DFT results

According to r2SCAN, Y$_2$Co$_2$Ga [Immm] has an average Bader volume of Y of 16.4 Å3, an average Bader volume of Co of 19.8 Å3 and an average Bader volume of Ga of 21.7 Å3.
At the r2SCAN+rVV10 level, Cs$_2$InSn$_2$Br$_7$ [I4/mmm] shows an average Bader volume of Cs of 41.8 Å3, an average Bader volume of In of 38.9 Å3, an average Bader volume of Sn of 21.7 Å3 and an average Bader volume of Br of 41.7 Å3.
At the r2SCAN level, Y2AlGe3 [Pnma] shows an average Bader volume of Y of 16.2 Å3, an average Bader volume of Al of 10.0 Å3 and an average Bader volume of Ge of 28.1 Å3.
At the r2SCAN level, ZrFeGe₃ [#57] shows an average Bader volume of Zr of 14.4 Å3, an average Bader volume of Fe of 11.9 Å3 and an average Bader volume of Ge of 19.0 Å3.
According to r2SCAN, BaCa$_5$ [P4/mmm] has an average Bader volume of Ba of 45.3 Å3 and an average Bader volume of Ca of 46.9 Å3.
According to r2SCAN, Fe$_5$Pd [Cmmm] has an average Bader volume of Fe of 11.7 Å3 and an average Bader volume of Pd of 16.4 Å3.
According to r2SCAN, La$_2$Ni$_4$Cu$_5$ [Fmmm] has an average Bader volume of La of 20.8 Å3, an average Bader volume of Ni of 14.4 Å3 and an average Bader volume of Cu of 14.6 Å3.
According to r2SCAN, RuZn$_{15}$ [P-6m2] has an average Bader volume of Ru of 17.9 Å3 and an average Bader volume of Zn of 13.6 Å3.
At the r2SCAN level, Co$_2$Ni$_3$Rh$_2$ [C2/m] shows an average Bader volume of Co of 10.4 Å3, an average Bader volume of Ni of 10.9 Å3 and an average Bader volume of Rh of 14.4 Å3.
At the r2SCAN level, La$_2$Pt$_6$Ge [C2/m] shows an average Bader volume of La of 19.1 Å3, an average Bader volume of Pt of 20.1 Å3 and an average Bader volume of Ge of 13.2 Å3.
According to r2SCAN, AgZnAlF$_6$ [P-31c] has an average Bader volume of Ag of 20.3 Å3, an average Bader volume of Zn of 8.8 Å3, an average Bader volume of Al of 3.0 Å3 and an average Bader volume of F of 14.2 Å3.
At the r2SCAN+rVV10 level, Sr$_8$As$_5$P [I-4] shows an average Bader volume of Sr of 20.3 Å3, an average Bader volume of As of 42.1 Å3 and an average Bader volume of P of 40.1 Å3.
At the r2SCAN level, Ru [P6$_3$/mmc] shows an average Bader volume of Ru of 13.5 Å3.
According to r2SCAN, Ca$_6$Cu$_2$Zn [Immm] has an average Bader volume of Ca of 19.5 Å3, an average Bader volume of Cu of 38.7 Å3 and an average Bader volume of Zn of 55.7 Å3.
At the r2SCAN level, CaAu$_4$Ge [Pmma] shows an average Bader volume of Ca of 13.0 Å3, an average Bader volume of Au of 22.9 Å3 and an average Bader volume of Ge of 15.3 Å3.
According to r2SCAN, BaCuTe$_2$O$_7$ [Ama2] has an average Bader volume of Ba of 23.9 Å3, an average Bader volume of Cu of 10.6 Å3, an average Bader volume of Te of 12.9 Å3 and an average Bader volume of O of 13.5 Å3.